Task: estimate the HSE06 on r2SCAN geometries result for an In atom (neighbours O at 2.09, 2.12, 2.19, 2.20 and 2.20 Å; nearest metal Ga at 2.92 Å; 6.23 Å from the defect) at an O vacancy holding one H (charge 0; as H on metal; the missing O was bonded to 1 In, 1 Ga and 1 Zn; nearest metals Ga at 1.8 Å, Zn at 2.1 Å, In at 2.5 Å, Zn at 2.7 Å and Zn at 3.2 Å) in a-InGaZnO4 (remark: a learned potential made the glass; it may ionize in a larger cell; this form is never the stable one in HSE06).
Answer: s contribution to the local spin moment in the PAW sphere 0.003 electrons, atomic p spin population (PAW sphere) 0.000 electrons and d component of the site-projected spin magnetisation (PAW sphere) 0.000 electrons

Task: estimate the r2SCAN+rVV10 result for the reaction O-Hf(NEt2)3* → O-Hf(NEt2)(NEtCHMe)* + HNEt2 (hydrogen transfer between ligands; following O-H* + Hf(NEt2)4 → O-Hf(NEt2)3* + HNEt2; the grafted Hf is bonded to one O and one OH of the surface) on alpha-cristobalite SiO2 (101) surface, single silanol coverage 4.9 /nm² (A = 1.63 nm² per surface cell) (remark: not checked against measurements; other bonds change too).
Answer: ΔE‡_rev (adsorbed products) 0.72 eV and overall reaction barrier, maximum energy rise from any state to a subsequent state, including product desorption 1.93 eV